Computed values

r2SCAN run on molybdenum phosphide (#187), H hopping between interstitial positions, at the highest saddle for diffusion in three dimensions, H next to 1 P and 2 Mo finished: shortest H-P distance = 1.48 Å, shortest H-Mo distance = 1.78 Å, distance of H from the nearest ideal P site = 1.20 Å, length of H's hop = 1.73 Å